Na2SiSe3 (Cmc21) (+1% biaxial strain in the (001) plane) was studied in DFT (PBEsol), where its hole mass (harmonic mean over directions) equals 0.988 m_e, its energy relative to the unstrained cell equals 0.755 meV/atom and its mean in-plane stress, positive in tension equals 0.539 GPa.
Within GLLB-SC, wurtzite MgSe (P63mc) (-2.25% uniaxial strain along [11-20], other dimensions held) is found to have a hole mass (harmonic mean over directions) of 0.689 m_e.
Within HSE06 hybrid DFT, tetragonal Hf$_{2}$Ni$_{2}$AlAs (I$\bar{4}$2d) (ε = +2% along [001], all other strain components zero) (remark: doubtful) is found to have a hole mass (harmonic mean over directions) of 0.664 m_e.
Within r2SCAN+rVV10, CdHgZn2S3Se (Cm) is found to have a hole mass (harmonic mean over directions) of 0.315 m_e.
Within GLLB-SC, HfO2 (Pbcn) (remark: doubtful) is found to have a hole mass (harmonic mean over directions) of 2.888 m_e.
Within rVV10, CTe2 (Pbcn) (+1.6% biaxial strain in the (001) plane) is found to have a hole mass (harmonic mean over directions) of 0.454 m_e, an energy relative to the unstrained cell of 0.908 meV/atom and a mean in-plane stress, positive in tension of 0.264 GPa.
Within r2SCAN+D3(BJ), orthorhombic C$_{12}$H$_{8}$O$_{4}$S$_{4}$ (C222$_{1}$) (+2.4% equibiaxial strain in (001)) (remark: doubtful) is found to have a hole mass (harmonic mean over directions) of 8.580 m_e.
tetragonal SiGeS$_{4}$ (I$\bar{4}$) was studied in HSE06 hybrid DFT (remark: doubtful), where its hole mass (harmonic mean over directions) equals 1.220 m_e.
tetragonal Cu$_{2}$CdSiSe$_{4}$ (I$\bar{4}$2m) was studied in rSCAN, where its hole mass (harmonic mean over directions) equals 0.322 m_e.
cubic double perovskite Sr2WCdO6 (Fm-3m, cubic) was studied in r2SCAN meta-GGA (remark: doubtful), where its hole mass (harmonic mean over directions) equals 0.626 m_e.
C26H26S2 (P-1) (at 2 GPa) was studied in r2SCAN+rVV10 (remark: doubtful), where its hole mass (harmonic mean over directions) equals 1.394 m_e.
NiAs-type BaO (P63/mmc) (-2% biaxial strain in the (10-10) plane) was studied in r2SCAN meta-GGA (remark: doubtful: two programs disagree under PBEsol), where its hole mass (harmonic mean over directions) equals 0.970 m_e.
orthorhombic Ba$_{4}$Au$_{2}$BiP (Pmmm) was studied in r2SCAN meta-GGA (remark: doubtful), where its hole mass (harmonic mean over directions) equals 0.174 m_e.
tetragonal Li$_{2}$TiF$_{6}$ (P4$_{2}$/mnm) (+2.4% equibiaxial strain in (100)) was studied in r2SCAN meta-GGA, where its hole mass (harmonic mean over directions) equals 3.957 m_e, its energy relative to the unstrained cell equals 2.911 meV/atom and its mean in-plane stress, positive in tension equals 2.313 GPa.
Within DFT (PBEsol), monoclinic FeSbSe (P2$_{1}$/c) (-1.2% equibiaxial strain in (001)) is found to have a hole mass (harmonic mean over directions) of 0.732 m_e, an energy relative to the unstrained cell of 5.206 meV/atom and a mean in-plane stress, positive in tension of -3.986 GPa.
Within PBEsol+D3(BJ), orthorhombic C$_{5}$H$_{10}$CdN$_{4}$O$_{4}$S$_{2}$ (P2$_{1}$2$_{1}$2$_{1}$) (under 2 GPa) (remark: doubtful) is found to have a hole mass (harmonic mean over directions) of 3.550 m_e.
Mg2ZrSnO6 (R3) was studied in TPSS (remark: doubtful), where its hole mass (harmonic mean over directions) equals 2.863 m_e.
hexagonal PF$_{3}$ (P6$_{3}$) was studied in DFT-LDA (remark: doubtful), where its hole mass (harmonic mean over directions) equals 9.006 m_e.
Within GLLB-SC, tetragonal CO$_{2}$ (P4$_{2}$/mnm) (under 0.5 GPa) (remark: doubtful) is found to have a hole mass (harmonic mean over directions) of 3.233 m_e.
Within DFT-LDA, trigonal HgZn$_{3}$S$_{4}$ (P3m1) (+2% equibiaxial strain in (0001)) is found to have a hole mass (harmonic mean over directions) of 0.326 m_e.
Within mBJ, Mg2ZnO3 (I4/mmm) (-1% biaxial strain in the (100) plane) (remark: doubtful) is found to have a hole mass (harmonic mean over directions) of 0.994 m_e.
Within WC, orthorhombic Cs$_{2}$PdSe$_{2}$ (Immm) is found to have a hole mass (harmonic mean over directions) of 1.024 m_e.
orthorhombic La$_{2}$O$_{3}$ (Pnma) (+1% equibiaxial strain in (100)) was studied in r2SCAN meta-GGA, where its hole mass (harmonic mean over directions) equals 2.485 m_e, its energy relative to the unstrained cell equals 1.611 meV/atom and its mean in-plane stress, positive in tension equals 1.778 GPa.
Within SOGGA, trigonal Sn$_{3}$Sc$_{2}$Se$_{6}$ (P$\bar{3}$1m) (remark: doubtful: the gap is so narrow that the bands may be inverted) is found to have a hole mass (harmonic mean over directions) of 2.127 m_e.